Computed values

Task: estimate the ωB97X-D3(BJ) result for gaseous TaCl5(NH3) (name: amminepentachlorotantalum).
Answer: widest Cl–Ta–N angle 179 degrees

Q: What does ωB97X-D3(BJ) give for gaseous TaCl5(NCMe)⁻ (doublet, anion of: (acetonitrile)pentachlorotantalum)?
A: The widest Cl–Ta–N angle is 180 degrees.